DFT results

crystal & symmetry & system & method & remark & result \\
\hline
bare W(100) & - & one impact of a neutral 8 eV He atom, incident along the normal, on a line that passes 1.87 Å from W at the top and 0.60 Å from W 1.5 Å below the top, slab at 0 K, at the moment of the greatest force on the projectile & RPBE on r2SCAN geometries & not checked against measurements; one trajectory, not a mean & E$_{pot}$ relative to the resting slab plus the isolated projectile 7.10 eV \\
Al$_7$BN$_8$ & Cm & substitutional Be impurity at the Al site (BeAl), an ordered alloy, on the 4b site with 4 N neighbours at a mean 1.90 Å & r2SCAN & - & nearest-neighbor Be-N distance (charge state +2) 1.63 angstrom; off-center displacement of Be (charge state +2) 0.24 angstrom; nearest-neighbor Be-N distance (charge state +1) 1.68 angstrom; off-center displacement of Be (charge state +1) 0.13 angstrom \\
pristine hexagonal La$_2$O$_3$(0001) & - & Si atom (bonded to 3 C and Cl) of intact adsorbed SiMe3Cl, coverage 0.83 per nm² & r2SCAN ΔSCF on r2SCAN+rVV10 geometries & not checked against measurements; at best metastable, as a reacted form is lower; a little less sure, as it converged slowly & Si 2p3/2 binding energy shift relative to Si bonded to 3 C and one Cl in gas-phase SiMe3Cl -0.49 eV; final-state component of the Si 2p3/2 XPS shift relative to Si with 3 C and Cl neighbors in gaseous chlorotrimethylsilane -1.03 eV \\
adsorbate-free GaP(110) & - & reaction H2S(g) → SH* + H* (dissociative adsorption; SH goes to the Ga atom and H to the P atom) at two bonded surface atoms (bare Ga and bare P), 1.25 nm² cell & HSE06-D3(BJ)//r2SCAN+rVV10 & not checked against measurements & E(pre-reaction complex) − E(surface) − E(gas-phase reactant) -1.05 eV; ΔE from reactants at infinite separation to product -1.34 eV \\
SiCl$_4$* dissociation to SiCl$_3$* + Cl* over Si-precovered, Si-terminated tetragonal WSi$_2$(112) (14.5 adatoms/nm²) & - & 1.24 nm² cell & harmonic transition-state theory on rev-vdW-DF2 & this method missed its lab check on clean surfaces' barriers; the search may have missed a lower arrangement of the layer; the saddle is mainly another motion than the bond's breaking & log₁₀ of the surface reaction probability per collision from the gas phase at 300 °C -3.8 \\
silicon-I & - & interstitial Zn atom ($\mathrm{Zn_{i}}$), charge +1, 1 unpaired electron & r2SCAN + T-matrix & not checked against measurements; leaves out scattering by the defect's spin or reorientation & lowest phonon resonance frequency (sharp or broad resonance) in the scattering phase shifts 2.6 THz \\
zinc-blende gallium arsenide & F$\bar{4}$3m & substitutional O impurity at the As site (OAs), net spin 0 μB at charge +1 and 1 μB at charge 0 & HSE06 & one charge is never the lowest (negative U); such values missed their lab check & structural relaxation energy of the q = +1 state from the atomic positions of the q = 0 state 0.45 eV; Huang-Rhys parameter for charge state +1, from the relaxed geometry of charge state 0 33; effective phonon energy ħΩ in charge state +1, along the +1/0 configuration coordinate 13 meV; structural relaxation energy of the q = 0 state from the atomic positions of the q = +1 state 0.30 eV; Huang-Rhys parameter for charge state 0, from the relaxed geometry of charge state +1 22; effective phonon energy ħΩ in charge state 0, along the +1/0 configuration coordinate 13 meV \\
bond-breaking step HCHO* → CH$_2$* + O* on oxygen-precovered molybdenum (110), 10.7 O nm⁻² & - & 1.12 nm² cell & RPBE//rev-vdW-DF2 & the layer has a lower arrangement that the search missed & activation energy from the adsorbed reactant 0.96 eV; ΔΔE_TS (covered − clean, each vs. gas phase) 0.98 eV \\
single Zr adatom at a type-A step edge (square microfacet) of Pd(111) & - & - & r2SCAN+rVV10 & this method missed its lab check on metal adatoms; the adatom is metastable, as it's lower once it enters or rearranges the surface; the slab's magnetism may be an artefact & E$_{ads}$(step foot) relative to the gas-phase atom (negative = exothermic) -8.512 eV \\
t-Hf$_{0.5}$Zr$_{0.5}$O$_2$ (101) slab in vacuum (P42/nmc, 6 cation layers) & - & indexed on a 3.6 × 3.6 × 5.2 Å cell, Hf and Zr in alternate planes, with 2 H2O taken up on each face, doped with 1 Sr for Hf and 1 O vacancy per 45 Å² cell, dopants in the second cation layer at the face with the higher vacuum level before doping & r2SCAN+rVV10 & not checked against measurements; includes a lasting rearrangement of the host; sensitive to the arrangement of H & ΔE$_{vac}$(doped) − ΔE$_{vac}$(undoped), both taken as the originally higher-E$_{vac}$ face minus the originally lower one -1.54 eV \\
wurtzite zinc oxide & - & Ag–Si complex (AgZn–SiZn), charge +2, spin 1/2, about C1 symmetry, nucleus: Ag with 3 O at 2.06 to 2.13 Å, part of the defect and with the most spin & r2SCAN on HSE06 geometries & transition-metal guests' couplings missed their lab check; the orbital term is left out, and may be large & Fermi contact term a for ¹⁰⁷Ag 63.7 MHz; (A$_∥$ − A$_{iso}$)/2 for ¹⁰⁷Ag 21.9 MHz \\
CaF$_2$ (calcium fluoride) & Fm$\bar{3}$m & La–La complex (LaCa–LaCa), in its lowest form at each charge & r2SCAN & not checked against measurements & V$_{rel}$ (q = +1, E$_F$ = VBM) 22.2 Å³; defect relaxation volume in charge state +1 at E$_F$ = E$_{CBM}$ 32.9 Å³ \\